Mg6ZnO7 (C2/m) by rigid-ion Morse (force field) -> atomic volume 9.5 A^3/atom
Ga4N3Cl3, sheet, +2% uniaxial strain along a shortest lattice vector by PBE+D3(BJ) -> hole effective mass (harmonic mean over directions) 2.209 m_e